First-principles data

| crystal | space group | system | experiment | method | remark | result |
|---|---|---|---|---|---|---|
| Ti2FeH2 | I4/mmm | - | - | HISS | without LO-TO splitting | highest Γ-point phonon frequency 1368 1/cm |
| NbAlO4 | I-4m2, no. 119 | starting from the I-4m2 structure | - | MACE-MPA-0 (machine-learned potential) | without LO-TO splitting | highest Γ-point phonon frequency 655 1/cm |
| ordered MgSn0.5Si0.5P2 | I-4, no. 82 | - | - | DFT-LDA | - | mean atomic volume 22.2 Å^3/atom |
| MgZnO2 | I41/amd | -2.25% biaxial strain in the (001) plane | Mg0.5Zn0.5O (alloy): band gap 4.5 eV (film) | GW (G0W0 from r2SCAN) | - | calculated band gap E_g 4.08 eV |
| ordered In0.4Ga0.2Al0.4N | I-4m2, no. 119 | - | - | optB86b-vdW | doubtful: it includes the strain energy of another functional's geometry | formation energy per atom -0.71 eV atom⁻¹ |
| AlZnLa | Ima2, no. 46 | - | - | MACE-MPA-0 (machine-learned potential) | - | mean atomic volume 23.3 Å^3/atom |
| Li3SbS4 | P-43m | +1% biaxial strain in the (001) plane, other dimensions held | - | DFT-LDA | doubtful | orientationally averaged electronic relative permittivity ε_r,∞ 4.571; isotropically averaged refractive index n(λ → ∞) 2.138 |
| IrNbTaTi | F-43m, no. 216 | under biaxial strain of -1.5% in the (001) plane | - | DFT (PBEsol) | - | near-Fermi-level density of states (DOS, window half-width ≈ 0.2 eV) 0.706 states/eV per atom; avg. Fermi velocity v_F 3.764 10⁵ m/s; energy relative to the unstrained structure 8.707 meV/atom; mean in-plane stress σ_∥ (positive = tensile) -6.102 GPa |